First-principles data

| Compound | Space group | System | measured | Functional | Theoretical smallest direct gap [eV] |
|---|---|---|---|---|---|
| BaTa2O6 | P-31m | +1.5% biaxial strain in the (11-20) plane | unstrained BaTa2O6 (tetragonal, P4/mbm): band gap = 3.8 eV | DFT-HSE06 | 6.059 |